DFT results

| Formula | Case | Method | Remark | Result |
|---|---|---|---|---|
| α-cristobalite SiO<sub>2</sub>(101) slab bearing 4.9 single silanols (≡Si-OH) per square nanometer of surface | band of the bend of CH bonded to two C and Hf (mixed with the rock of CH3 bonded to N; the 3rd highest in wavenumber of 6 such; 2 modes per cell) at the reacting site after the step O-H* + HfCp(NMe2)3 → O-Hf(C5H5)(NMe2)2* + HNMe2, in-plane cell area of 1.6 nm² | PBEsol | not checked against measurements; the product may have lower forms | absolute IR intensity A per cell (E-field perpendicular to the surface) 7.0 km/mol |
| Si(001)-(2×1):H surface (termination intact outside the sites involved) | band of the antisymmetric B-H stretch of BH2 bonded to Ge and Si (one mode per cell) at the reacting site after the step BH3(g) → BH2* + H* (at the two atoms of one dimer (bare Si and bare Ge)), in-plane cell area of 2.4 nm² | PBEsol | not checked against measurements; the product may have lower forms; rough, from few k-points | IR band intensity per simulation cell (sum over both field directions parallel to the surface) 52 km/mol |